Calculated properties

compound  space group  method  calculated electronic band gap [eV]
CdSnSeO<sub>6</sub>  P312  evGW0@r²SCAN  3.40
InBN<sub>2</sub>  I-42d  DD-RSH-CAM  3.23